## MgTa2B6 [P6/mmm]
PET-OMat-S (machine-learned potential) results
elastic constant C44: 206.8 GPa
Poisson's ratio (Hill average): 0.179
longitudinal speed of sound in a polycrystal: 7.524 km/s
transverse speed of sound in a polycrystal: 4.705 km/s
elastic Debye temperature: 736.8 K

## Hf4Ru5Zn [P4/mmm], at 5 GPa
HSE06 results
volume: 16 Å³ per atom